DFT results

gaseous MoCl4(NCMe)2 (NCMe: acetonitrile) was studied in PBE0-D3(BJ), where its dipole moment equals 0.08 D, its HOMO energy equals -6.38 eV, its calculated HOMO-LUMO gap equals 2.90 eV, its zero-point energy equals 261.7 kJ/mol, its standard entropy at 298 K equals 570 J/(mol K) and its harmonic wavenumber of the strongest infrared band equals 365 cm-1.
gaseous SnMe3(OH) (name: hydroxotrimethyltin) was studied in ωB97M-V without VV10//ωB97X-D3(BJ), where its dipole moment equals 2.13 D.
a free pair of neutral boron and germanium atoms (lowest-energy state found, μ > 0 for Ge(δ+) polarity) was studied in scalar-relativistic r²SCAN, where its dipole moment (1.4 Å apart) equals 0.30 D, its dipole moment (1.5 Å apart) equals 0.31 D and its dipole moment (1.6 Å apart) equals 0.22 D.
Within scalar-relativistic r²SCAN, a free pair of neutral chlorine and rubidium atoms (lowest-energy state found, μ > 0 for Rb(δ+) polarity) is found to have a dipole moment (1.8 Å apart) of 3.25 D, a dipole moment (2 Å apart) of 5.18 D and a dipole moment (2.2 Å apart) of 6.72 D.